| Formula | Case | Functional | Remark | max. Xe depth relative to the highest host atom (positive below, negative above) [Å] | Distance of closest approach between the projectile and any Se atom [Å] | Distance of closest approach between the projectile and any W atom [Å] | Energy of the most energetic Se recoil in the target [eV] | Energy of the most energetic W recoil in the target [eV] |
|---|---|---|---|---|---|---|---|---|
| WSe2 (monolayer) | one impact of a neutral 25 eV Xe atom, incident along the normal, aimed at a point 0.1 Å from the highest W atom, on a line that passes 1.84 Å from Se at the top and 1.87 Å from Se at the top, slab at 0 K | r2SCAN molecular dynamics | one trajectory, not a mean | -0.55 | 2.31 | 2.38 | 2.59 | 1.54 |